- the gas-phase dissociative electron attachment e⁻ + SnMe3(SiMe3) → SnMe3 + SiMe3⁻: r²SCAN-D4//ωB97X-D3(BJ) (remark: not checked against measurements) thermochemical threshold at 0 K 2.01 eV